r2SCAN gives the point defect H_i in zinc-blende GaP (F-43m, #216) (charge +1, C3v symmetry, atom: the defect's H, with 1 P and 1 Ga as neighbours) a bond angle P-H-Ga of 179 degrees.